Computed values

| Compound | System | Theory | Remark | Core-level Hf 4f7/2 binding-energy shift (relative to the substrate's own line) [eV] | Initial-state part of the Hf 4f7/2 shift (relative to the substrate's own line) [eV] | Final-state (screening) part of the Hf 4f7/2 shift (relative to the substrate's own line) [eV] |
|---|---|---|---|---|---|---|
| (-111)-oriented monoclinic HfO2 after surface hydroxylation (2.3 × 10¹⁴ terminal and 2.3 × 10¹⁴ bridging OH groups/cm²) | surface Hf atom (bonded to 6 O, and to Cl of the adsorbate; 1.5 Å below the adsorbate-free surface's top heavy atom) beside intact adsorbed GeCl4, coverage 0.76 per nm² | r²SCAN ΔSCF on r²SCAN+rVV10 geometries | its lab check passed, but had no case like this; at best metastable, as a reacted form is lower; less sure for a transition metal in a compound | 0.30 | 0.27 | 0.03 |